Computed values

Within DD-PBE0 on r2SCAN geometries, an extra Ir atom in amorphous Sc2O3 (charge 0, mean over cells) (remark: not checked against measurements; a learned potential made the glass) is found to have an activation barrier for moving 10 Å from the ground-state site of 2.23 eV.